Simulation summary

When the As_2O≡Ga• defect near the interface of Al2O3 on cation-ended In0.5Ga0.5As(001) (0.4 Å into In0.5Ga0.5As from interface 1 (cation-terminated top (001) face of In0.5Ga0.5As, in contact with Al2O3)) is calculated with HSE06 (remark: one site in one model; one charge is only metastable; this method failed its lab check on Si and SiC), the E(+1/0) − EV, with EV of In0.5Ga0.5As is 0.85 eV and the E(0/-1) − EV, with EV of In0.5Ga0.5As is 0.95 eV.